Crystal; System; Method; Remark; (0/2−) thermodynamic transition level below the conduction band edge [eV]
interstitial O in amorphous InGaZnO4 of low density (5.53 g/cm³); at a site where it rests at charge 0 as a peroxide ion, with O bonded to Ga at 1.86 Å, and O bonded to Zn at 2.12 Å, Zn at 2.14 Å, In at 2.22 Å; r2SCAN; "a learned potential made the glass; not checked against measurements, and a related check on crystals missed; the RPA puts such levels lower in energy; one site in one model"; 0.54